Within r²SCAN, SiGe (F-43m) with Mn on 6.25% of the Ge sites (1.5×10²¹ cm⁻³) (ordered alloy, periodic array of neutral dopants, at the undoped r2SCAN lattice) (remark: not checked against measurements) is found to have a mean linear lattice strain if the cell were freed of 0.088 %, a linear lattice strain per dopant density of 0.60 Å³ and a theoretical change in the band gap from the dopants' lattice strain alone of 0.004 eV.
GaN:Sc (P6₃mc) with [Sc] = 6.1×10²⁰ cm⁻³ (1.39% of Ga sites) (periodic dopants in the neutral charge state, lattice vectors of the r2SCAN-relaxed undoped host) was studied in r²SCAN (remark: not checked against measurements), where its mean linear lattice strain if the cell were freed equals 0.116 %, its lattice strain along c if the cell were freed equals 0.064 %, its lattice strain perpendicular to c if the cell were freed equals 0.142 %, its linear lattice strain per dopant density equals 1.90 Å³ and its theoretical change in the band gap from the dopants' lattice strain alone equals -0.021 eV.
Se-site-doped 2H-MoSe2 (P63/mmc) with an atomic ratio C/(Se + C) of 2.08% (6.7×10²⁰ cm⁻³) (regular array of neutral impurities in a bulk layered crystal clamped at its undoped r2SCAN+rVV10 lattice) was studied in r2SCAN+rVV10 (remark: not checked against measurements), where its mean linear lattice strain if the cell were freed equals -0.104 %, its lattice strain along c if the cell were freed equals -0.117 %, its lattice strain perpendicular to c if the cell were freed equals -0.098 %, its linear lattice strain per dopant density equals -1.55 Å³ and its theoretical change in the band gap from the dopants' lattice strain alone equals -0.004 eV.
Within r²SCAN, SiGe (F-43m) with Mn on 6.25% of the Si sites (1.5×10²¹ cm⁻³) (ordered alloy, periodic array of neutral dopants, at the undoped r2SCAN lattice) (remark: not checked against measurements) is found to have a mean linear lattice strain if the cell were freed of 0.199 %, a linear lattice strain per dopant density of 1.36 Å³ and a theoretical change in the band gap from the dopants' lattice strain alone of 0.009 eV.
Within r²SCAN, SiGe (F-43m) with S on 6.25% of the Ge sites (1.5×10²¹ cm⁻³) (ordered alloy, periodic array of neutral dopants, at the undoped r2SCAN lattice) (remark: not checked against measurements) is found to have a mean linear lattice strain if the cell were freed of -0.027 %, a linear lattice strain per dopant density of -0.18 Å³ and a theoretical change in the band gap from the dopants' lattice strain alone of -0.001 eV.
Within r²SCAN, InGaZnO4 (R3m) with Ta on 4% of the In sites (4.9×10²⁰ cm⁻³) (crystal with Ga and Zn in separate layers, periodic array of neutral dopants, at the undoped r2SCAN lattice) (remark: not checked against measurements) is found to have a mean linear lattice strain if the cell were freed of 0.132 %, a lattice strain along c if the cell were freed of 0.227 %, a lattice strain perpendicular to c if the cell were freed of 0.085 %, a linear lattice strain per dopant density of 2.70 Å³ and a theoretical change in the band gap from the dopants' lattice strain alone of -0.018 eV.
InAlP2 (P-4m2) with a substitutional Ge concentration of 6.8×10²⁰/cm³ (6.25% of Al lattice sites) (chemically ordered alloy, periodic neutral impurities, r2SCAN lattice of the undoped host) was studied in r²SCAN (remark: not checked against measurements), where its mean linear lattice strain if the cell were freed equals 0.128 %, its lattice strain along c if the cell were freed equals 0.026 %, its lattice strain perpendicular to c if the cell were freed equals 0.179 %, its linear lattice strain per dopant density equals 1.88 Å³ and its theoretical change in the band gap from the dopants' lattice strain alone equals 0.012 eV.
I-doped CdTe (F-43m, 4.5×10²⁰ cm⁻³, 3.12% of Te sites substituted) (periodic doping with neutral atoms, cell held at the pristine r2SCAN+rVV10 size and shape) was studied in r²SCAN (remark: not checked against measurements; rough, as the carriers share unlike valleys), where its mean linear lattice strain if the cell were freed equals 0.351 %, its linear lattice strain per dopant density equals 7.77 Å³ and its theoretical change in the band gap from the dopants' lattice strain alone equals -0.034 eV.
S-doped AlP (F-43m, 3.8×10²⁰ cm⁻³, 1.56% of P sites substituted) (periodic dopants in the neutral charge state, lattice vectors of the r2SCAN-relaxed undoped host) was studied in r²SCAN (remark: not checked against measurements), where its mean linear lattice strain if the cell were freed equals -0.053 %, its linear lattice strain per dopant density equals -1.38 Å³ and its theoretical change in the band gap from the dopants' lattice strain alone equals -0.003 eV.
Within r²SCAN, R-3c α-Ga2O3 with 1.56% Si_Ga (Si concentration 6.5×10²⁰ cm⁻³) (periodic dopants in the neutral charge state, lattice vectors of the r2SCAN-relaxed undoped host) (remark: not checked against measurements) is found to have a mean linear lattice strain if the cell were freed of 0.024 %, a lattice strain along c if the cell were freed of 0.033 %, a lattice strain perpendicular to c if the cell were freed of 0.020 %, a linear lattice strain per dopant density of 0.37 Å³ and a theoretical change in the band gap from the dopants' lattice strain alone of -0.008 eV.
anatase TiO2 (I41/amd) with Sb on 6.25% of the Ti sites (1.8×10²¹ cm⁻³) (periodic array of neutral dopants, at the undoped r2SCAN lattice) was studied in r²SCAN (remark: not checked against measurements), where its mean linear lattice strain if the cell were freed equals 0.346 %, its lattice strain along c if the cell were freed equals -0.022 %, its lattice strain perpendicular to c if the cell were freed equals 0.530 %, its linear lattice strain per dopant density equals 1.89 Å³ and its theoretical change in the band gap from the dopants' lattice strain alone equals -0.035 eV.
Within r²SCAN, InAlP2:C (P-4m2, 12.5% of In sites, [C] = 1.4×10²¹ cm⁻³) (ordered alloy, periodic array of neutral dopants, at the undoped r2SCAN lattice, site symmetry m) (remark: not checked against measurements; another form is close in energy, and other methods may prefer it) is found to have a mean linear lattice strain if the cell were freed of -1.247 %, a lattice strain along c if the cell were freed of -1.438 %, a lattice strain perpendicular to c if the cell were freed of -1.152 %, a linear lattice strain per dopant density of -9.16 Å³ and a theoretical change in the band gap from the dopants' lattice strain alone of -0.055 eV.